Computed values

According to DFT-r2SCAN, Li4Mn2P3 (C222) has a total magnetic moment per atom of 0.44 μB/atom.

According to r2SCAN+rVV10, LiBaBi (Pnma) has a total magnetic moment per atom of 0.00 μB/atom.